DFT results

We ran HSE06 hybrid DFT on a Si dangling bond backed by C_2O in the interface region of SiO$_2$ on the 3C-SiC(001) substrate (0.8 Å into the 3C-SiC from interface 2) (remark: one site in one model; this method failed its lab check) and found that its vertical level above valence band of 3C-SiC (charge +1 to 0) is 2.61 eV, its ionic relaxation energy in charge state 0 after a vertical transition from charge state +1 is 0.76 eV, its vertical level above valence band of 3C-SiC (charge 0 to +1) is 0.89 eV, its ionic relaxation energy in charge state +1 after a vertical transition from charge state 0 is 0.96 eV and its total mass-weighted displacement, +1/0 is 9.0 amu^½ Å.